Simulation summary

Ti<sub>2</sub>ON<sub>2</sub> (P1); r²SCAN; electron mass (at 9° from a) 0.89 m_e; electron mass (at 19° from [01−1]) 0.92 m_e; electron mass (at 14° from the normal to the ac plane) 0.97 m_e
Li<sub>2</sub>SrPuBr<sub>8</sub> (P-1); r²SCAN+rVV10; electron mass (at 20° from the normal to the ab plane) 24 m_e
ordered K<sub>0.5</sub>Na<sub>1.5</sub>CuAs (Pm); r²SCAN; electron mass (along b) 0.15 m_e; electron mass (at 2° from the normal to the ab plane) 0.37 m_e; electron mass (at 2° from a) 0.71 m_e
α-SnS; r²SCAN+rVV10; electron mass (along c) 0.17 m_e; electron mass (along a) 0.20 m_e; electron mass (along b) 0.24 m_e [measured: electron mass 0.45 m_e (density-of-states, approximate), electron mass 0.45 m_e (orthorhombic, density-of-states)]
PbMg(CO3)2 (R-3); r²SCAN; electron mass (in the ab plane) 1.2 m_e; electron mass (along c) 4.7 m_e
LaCmV<sub>2</sub>O<sub>8</sub> (I-4m2); r²SCAN; electron mass (in the ab plane) 1.3 m_e; electron mass (along c) 1.0 m_e
CrSO<sub>4</sub>·5H<sub>2</sub>O (P-1); r²SCAN+U+rVV10; electron mass (at 8° from [110]) 27 m_e
NaLi<sub>2</sub>PdCl<sub>6</sub> (P1); r²SCAN; electron mass (at 22° from [11−1]) 3.9 m_e; electron mass (at 18° from [1−1−1]) 5.5 m_e
CrTa<sub>2</sub>O<sub>6</sub> (C2/m); r²SCAN+U; electron mass (along a) 2.6 m_e; electron mass (along b) 4.1 m_e; electron mass (normal to the ab plane) 12 m_e
CdSbO<sub>2</sub>F (P2<sub>1</sub>/m); r²SCAN+rVV10; electron mass (at 2° from a) 0.88 m_e; electron mass (along b) 1.5 m_e; electron mass (at 2° from the normal to the ab plane) 2.2 m_e
MgSc<sub>2</sub>F<sub>8</sub> (C2/m); r²SCAN; electron mass (at 4° from c) 5.2 m_e; electron mass (along b) 8.1 m_e; electron mass (at 4° from the normal to the bc plane) 11 m_e
Tl<sub>4</sub>SnSe<sub>4</sub> (P2<sub>1</sub>/c); r²SCAN+rVV10; electron mass (at 7° from [101]) 0.42 m_e; electron mass (along b) 0.73 m_e; electron mass (at 25° from a) 2.4 m_e
Bi<sub>3</sub>SnO<sub>7</sub> (C222<sub>1</sub>); r²SCAN; electron mass (along a) 2.5 m_e; electron mass (along c) 3.2 m_e
MgAlF<sub>5</sub> (C2/c); r²SCAN; electron mass (along c) 0.54 m_e; electron mass (along b) 0.54 m_e; electron mass (normal to the bc plane) 0.58 m_e
KFeNpN<sub>3</sub> (P-1); r²SCAN; electron mass (at 9° from the normal to the bc plane) 0.80 m_e; electron mass (at 8° from [01−1]) 3.8 m_e; electron mass (at 3° from [011]) 39 m_e
K<sub>4</sub>Pb<sub>3</sub>O<sub>8</sub> (R-3m); r²SCAN; electron mass (in the ab plane) 0.36 m_e; electron mass (along c) 0.58 m_e